Calculated properties

Within r2SCAN+rVV10, brannerite-type MgV2O6 [C2/m] is found to have a lowest optical phonon frequency of 173 1/cm, an ω_max(Γ) with LO–TO splitting of 1002 1/cm and a total width Δω of the hyperbolic spectral ranges of 664 1/cm. AgScS2 [P-3m1, #164] was studied in r2SCAN+rVV10, where its lowest optical phonon frequency equals 48 1/cm, its ω_max(Γ) with LO–TO splitting equals 381 1/cm and its in-phase vibration frequency of Ag and its periodic replicas equals 66 1/cm. Ti2CuH3 [P4/nmm, #129] was studied in r²SCAN, where its lowest optical phonon frequency equals 100 1/cm, its maximum zone-center phonon frequency without the nonanalytic correction equals 1387 1/cm and its in-phase vibration frequency of H and its periodic replicas equals 1250 1/cm. SrPd9As2P3 [P63/mmc, #194] was studied in r²SCAN, where its lowest optical phonon frequency equals 33 1/cm, its maximum zone-center phonon frequency without the nonanalytic correction equals 423 1/cm and its in-phase vibration frequency of Sr and its periodic replicas equals 39 1/cm.